Calculated properties

At the HSE06 ΔSCF on r2SCAN+rVV10 geometries level, a Si atom (in C3H9Si; bonded to 3 C, and to N of the surface) of the adsorbed product of the step N-H* + SiMe3(NMe2) → N-SiMe3* + HNMe2 on NH2/H-terminated AlN(10-10) (one NH2 on each top-layer Al, one H on each top-layer N) (coverage 1.08 per nm²) (remark: not checked against measurements; the product may have lower forms) shows a Si 2p3/2 core-level shift relative to Si bonded to N and 3 C in gas-phase SiMe3(NMe2) of -1.20 eV.

At the PBEsol ΔSCF on r2SCAN+rVV10 geometries level, a Si atom (bonded to 3 H and N, and to 2 Mo of the surface) of intact adsorbed trisilylamine on bare (110)-oriented molybdenum surface (coverage 0.89 per nm²) (remark: not checked against measurements; partly dissociated, with a bond stretched by over 18%; at best metastable, as a reacted form is lower) shows a chemical shift of the silicon 2p3/2 binding energy relative to silicon bound to 3 H and N in SiH3(NSi2H6) vapour, after adding the work function that the surface has before adsorption of -1.91 eV.

At the PBEsol ΔSCF on r2SCAN+rVV10 geometries level, a Si atom (in C3H9Si; bonded to 3 C, and to O of the surface) of the adsorbed product of the step SiMe3(NMe2) → SiMe3* + NMe2* on adsorbate-free wurtzite-type ZnO(10-10) (coverage 0.75 per nm²) (remark: not checked against measurements; the product may have lower forms) shows a Si 2p3/2 core-level shift relative to Si bonded to N and 3 C in gas-phase SiMe3(NMe2) of 0.37 eV.

According to r2SCAN ΔSCF on r2SCAN+rVV10 geometries, a Si atom (in SiH2; bonded to 2 H, and to 2 O and Zr of the surface) of reacted SiH2I2 (split into SiH2 (on O and Zr), I (on Zr) and I (with no bond to the surface)) on hydroxylated monoclinic ZrO2(-111) surface (4.5 bridging OH/nm²) (coverage 0.75 per nm²) (remark: not checked against measurements; other products may be lower) has a Si 2p3/2 XPS chemical shift vs. Si bonded to 2 H and 2 I in SiH2I2 vapor of -1.52 eV, an initial-state ΔBE of Si 2p3/2 (reference: Si bonded to 2 H and 2 I in SiH2I2 vapor) of -0.84 eV and a core-hole screening contribution to the Si 2p3/2 BE shift (referenced to Si with 2 H and 2 I bonded neighbors in SiH2I2 vapor) of -0.68 eV.

According to r2SCAN ΔSCF on r2SCAN+rVV10 geometries, a Si atom (in SiH3; bonded to 3 H, and to 2 Si and 2 Ti of the surface) of reacted Si2H6 (split into 2 × SiH3 (on Si and Ti)) on bare C54-TiSi2(001) (coverage 0.64 per nm²) (remark: not checked against measurements; the thin slab distorts; the surface is metastable, as it has a lower form; other products may be lower) has a chemical shift of the silicon 2p3/2 binding energy relative to Si with 3 H and one Si as neighbours in Si2H6 vapour after adding the work function of the surface without adsorbate of -2.65 eV, an initial-state term of ΔEB(Si 2p3/2) relative to Si bonded to 3 H and Si in gaseous Si2H6 (adsorbate-free work function φ added to the surface EB) of 0.50 eV and a final-state term of the Si 2p3/2 CLS (ref. Si bound to 3 H and Si in Si2H6 gas, adsorbate-free surface WF added) of -3.15 eV.

According to RPBE ΔSCF on r2SCAN+rVV10 geometries, a Si atom (in C2H6Si; bonded to 2 C, and to 2 Ru of the surface) of reacted SiMe2Cl2 (split into C2H6Si (on Ru) and 2 × Cl (on Al and Ru)) on bare (110) face of RuAl (coverage 1.00 per nm²) (remark: not checked against measurements; other products may be lower) has a core-level Si 2p3/2 binding-energy shift (relative to Si bonded to 2 C and 2 Cl in gaseous SiMe2Cl2, after adding the adsorbate-free surface's work function) of -4.07 eV.

At the PBEsol ΔSCF on r2SCAN+rVV10 geometries level, a Si atom (in Cl4HOSi2; bonded to 3 Cl and Si) of the adsorbed product of the step O-Si(SiCl3)Cl2* + H2O → O-Si(SiCl3)Cl(OH)* + HCl (earlier: Si2Cl6 binds at O-H and loses Cl as HCl; SiCl3 = trichlorosilyl) on amorphous SiO2 with 4.1 OH per nm² (coverage 0.69 per nm²) (remark: not checked against measurements; one small patch, and a learned potential made the glass; the surface is metastable, as it has a lower form; the product may have lower forms) shows a ΔEB(Si 2p3/2) relative to Si coordinated by 3 Cl and one Si in Si2Cl6 gas of -0.69 eV.

At the HSE06 ΔSCF on r2SCAN+rVV10 geometries level, a Si atom (in C5H13O2Si; bonded to 2 O and C, and to 2 O of the surface) of the adsorbed product of the step O-H* + Si(nPr)(OMe)3 → O-Si(nPr)(OMe)2* + MeOH on hydroxylated (-111) surface of monoclinic HfO2 with 2.3 terminal and 2.3 bridging OH groups per nm² (coverage 0.76 per nm²) (remark: not checked against measurements; the product may have lower forms) shows a core-level Si 2p3/2 binding-energy shift (relative to Si bonded to 3 O and C in gaseous Si(nPr)(OMe)3) of -0.32 eV.

At the HSE06 ΔSCF on r2SCAN+rVV10 geometries level, a Si atom (bonded to 2 H, and to N of the surface) of intact adsorbed SiH2 on β-Si3N4(0001) surface with 6.0 NH2 and 6.0 NH groups per nm² (coverage 0.67 per nm²) (remark: not checked against measurements) shows a Si 2p3/2 chemical shift referenced to the silicon atom bonded to 2 H in the free SiH2 molecule of -5.05 eV.

At the PBEsol ΔSCF on r2SCAN+rVV10 geometries level, a Si atom (in H9NSi3; bonded to 4 H and N, and to N of the surface) of reacted trisilylamine (rearranged) on bare TiN(100) (coverage 0.86 per nm²) (remark: not checked against measurements; other products may be lower) shows a chemical shift of the silicon 2p3/2 binding energy relative to silicon bound to 3 H and N in SiH3(NSi2H6) vapour, after adding the work function that the surface has before adsorption of -2.90 eV.

At the PBEsol ΔSCF on r2SCAN+rVV10 geometries level, a Si atom (bonded to 4 F, and to O of the surface) of intact adsorbed SiF4 on pristine (0001) facet of α-phase Al2O3 (coverage 0.73 per nm²) (remark: not checked against measurements; partly dissociated, with a bond stretched by over 18%; a bond of the surface opens) shows a Si 2p3/2 chemical shift referenced to the silicon atom bonded to 4 F in the free SiF4 molecule of -1.96 eV.

According to RPBE ΔSCF on r2SCAN+rVV10 geometries, a Si atom (bonded to C and 3 Cl, and to Si of the surface) of intact adsorbed SiMeCl3 on bare NiSi(010), in the setting Pnma, whose b is the shortest axis (coverage 0.89 per nm²) (remark: not checked against measurements; the thin slab distorts; the surface is metastable, as it has a lower form; at best metastable, as a reacted form is lower) has a core-level Si 2p3/2 binding-energy shift (relative to Si bonded to C and 3 Cl in gaseous SiMeCl3, after adding the adsorbate-free surface's work function) of -3.07 eV.

According to PBEsol ΔSCF on r2SCAN+rVV10 geometries, a Si atom (in C3H9Si; bonded to 3 C, and to O of the surface) of the adsorbed product of the step O-H* + SiMe3(NMe2) → O-SiMe3* + HNMe2 on (010) β-Ga2O3 hydroxylated to 5.8 bridging and 5.8 terminal OH/nm² (coverage 0.73 per nm²) (remark: not checked against measurements; the product may have lower forms) has a Si 2p3/2 core-level shift relative to Si bonded to N and 3 C in gas-phase SiMe3(NMe2) of -0.49 eV.

At the r2SCAN ΔSCF on r2SCAN+rVV10 geometries level, a Si atom (in C6H15NSi; bonded to H and N, and to 3 Co of the surface) of reacted SiH3(NiPr2) (split into C6H15NSi (on Co) and 2 × H (on Co)) on bare Co(0001) (coverage 1.19 per nm²) (remark: not checked against measurements; other products may be lower) shows a chemical shift of the silicon 2p3/2 binding energy relative to silicon bound to 3 H and N in SiH3(NiPr2) vapour, after adding the work function that the surface has before adsorption of -1.68 eV, an initial-state part of the Si 2p3/2 shift (relative to Si bonded to 3 H and N in gaseous SiH3(NiPr2), after adding the adsorbate-free surface's work function) of 1.65 eV and a final-state (screening) part of the Si 2p3/2 shift (relative to Si bonded to 3 H and N in gaseous SiH3(NiPr2), after adding the adsorbate-free surface's work function) of -3.33 eV.

According to r2SCAN ΔSCF on r2SCAN+rVV10 geometries, a Si atom (bonded to H and 3 N) of intact adsorbed SiH(NMe2)3 on bare Ru(0001) (coverage 0.99 per nm²) (remark: not checked against measurements; at best metastable, as a reacted form is lower) has a core-level Si 2p3/2 binding-energy shift (relative to Si bonded to H and 3 N in gaseous SiH(NMe2)3, after adding the adsorbate-free surface's work function) of 1.06 eV, an initial-state part of the Si 2p3/2 shift (relative to Si bonded to H and 3 N in gaseous SiH(NMe2)3, after adding the adsorbate-free surface's work function) of 3.42 eV and a final-state (screening) part of the Si 2p3/2 shift (relative to Si bonded to H and 3 N in gaseous SiH(NMe2)3, after adding the adsorbate-free surface's work function) of -2.36 eV.

According to PBEsol ΔSCF on r2SCAN+rVV10 geometries, a Si atom (bonded to 2 N and 2 C) of intact adsorbed SiMe2(NMe2)2 on bare (111)-oriented copper surface (coverage 1.14 per nm²) (remark: not checked against measurements; the hole is probably overscreened in this small cell) has a core-level Si 2p3/2 binding-energy shift (relative to Si bonded to 2 N and 2 C in gaseous SiMe2(NMe2)2, after adding the adsorbate-free surface's work function) of 0.68 eV.

According to HSE06 ΔSCF on r2SCAN+rVV10 geometries, a Si atom (bonded to N and 3 C) of intact adsorbed SiMe3(NMe2) on hydroxylated anatase TiO2(001) at a terminal OH coverage of 4.7 nm⁻² (coverage 0.78 per nm²) (remark: not checked against measurements; the real surface's full reconstruction is left out; at best metastable, as a reacted form is lower) has a Si 2p3/2 core-level shift relative to Si bonded to N and 3 C in gas-phase SiMe3(NMe2) of 0.09 eV.

At the PBEsol ΔSCF on r2SCAN+rVV10 geometries level, a Si atom (in H3NSi3; bonded to H and N, and to 3 Ir of the surface) of reacted trisilylamine (split into H3NSi3 (on Ir) and 6 × H (on Ir)) on bare Ir(111) (coverage 0.98 per nm²) (remark: not checked against measurements; other products may be lower) shows a chemical shift of the silicon 2p3/2 binding energy relative to silicon bound to 3 H and N in SiH3(NSi2H6) vapour, after adding the work function that the surface has before adsorption of -1.23 eV.

According to PBEsol ΔSCF on r2SCAN+rVV10 geometries, a Si atom (in C3H9Si; bonded to 3 C, and to O of the surface) of the adsorbed product of the step O-H* + SiMe3(NMe2) → O-SiMe3* + HNMe2 on (111) facet of Y2O3 in the bixbyite structure, hydroxylated to 3.1 bridging OH per nm² (coverage 0.52 per nm²) (remark: not checked against measurements; the product may have lower forms) has a Si 2p3/2 core-level shift relative to Si bonded to N and 3 C in gas-phase SiMe3(NMe2) of -1.00 eV.

According to PBEsol ΔSCF on r2SCAN+rVV10 geometries, a Si atom (in SiH3; bonded to 3 H, and to Si of the surface) of reacted SiH3(NEt2) (split into SiH3 (on Si) and C4H10N (on Si)) on bare Si(100), with buckled dimers (p(2×2)) (coverage 0.85 per nm²) (remark: not checked against measurements; other products may be lower) has a core-level Si 2p3/2 binding-energy shift (relative to Si bonded to 3 H and N in gaseous SiH3(NEt2)) of -1.57 eV.

According to HSE06 ΔSCF on r2SCAN+rVV10 geometries, a Si atom (in C3H9Si; bonded to 3 C, and to O of the surface) of reacted SiMe3Cl (split into C3H9Si (on O) and Cl (on In)) on clean (111) facet of bixbyite-structured In2O3 (coverage 0.56 per nm²) (remark: not checked against measurements; other products may be lower) has a Si 2p3/2 XPS chemical shift vs. Si bonded to 3 C and one Cl in gas-phase TMCS of -1.45 eV.

According to HSE06 ΔSCF on r2SCAN+rVV10 geometries, a Si atom (bonded to 3 H and N, and to O of the surface) of intact adsorbed trisilylamine on amorphous InGaZnO4 with 6.9 OH per nm² (coverage 0.86 per nm²) (remark: not checked against measurements; one small patch, and a learned potential made the glass; the surface is metastable, as it has a lower form; at best metastable, as a reacted form is lower) has a Si 2p3/2 binding energy shift relative to Si bonded to 3 H and N in gas-phase SiH3(NSi2H6) of -1.30 eV.

At the r2SCAN ΔSCF on r2SCAN+rVV10 geometries level, a Si atom (in C6H18N3Si; bonded to 3 N, and to Ni of the surface) of reacted SiH(NMe2)3 (split into C6H18N3Si (on Al and Ni) and H (on Ni)) on bare (110) face of NiAl (coverage 1.08 per nm²) (remark: not checked against measurements; other products may be lower) shows a core-level Si 2p3/2 binding-energy shift (relative to Si bonded to H and 3 N in gaseous SiH(NMe2)3, after adding the adsorbate-free surface's work function) of -0.32 eV, an initial-state part of the Si 2p3/2 shift (relative to Si bonded to H and 3 N in gaseous SiH(NMe2)3, after adding the adsorbate-free surface's work function) of 2.33 eV and a final-state (screening) part of the Si 2p3/2 shift (relative to Si bonded to H and 3 N in gaseous SiH(NMe2)3, after adding the adsorbate-free surface's work function) of -2.65 eV.

At the r2SCAN ΔSCF on r2SCAN+rVV10 geometries level, a Si atom (in Cl2Si; bonded to 2 Cl, and to 3 Rh of the surface; one of 2 alike) of reacted Si2Cl6 (split into 2 × Cl2Si (on Rh) and 2 × Cl (on Rh)) on bare (111)-oriented rhodium surface (coverage 1.01 per nm²) (remark: not checked against measurements; other products may be lower) shows a chemical shift of the silicon 2p3/2 binding energy relative to Si with 3 Cl and one Si as neighbours in Si2Cl6 vapour after adding the work function of the surface without adsorbate of -3.52 eV, an initial-state term of ΔEB(Si 2p3/2) relative to Si bonded to 3 Cl and Si in gaseous Si2Cl6 (adsorbate-free work function φ added to the surface EB) of -0.78 eV and a final-state term of the Si 2p3/2 CLS (ref. Si bound to 3 Cl and Si in Si2Cl6 gas, adsorbate-free surface WF added) of -2.74 eV.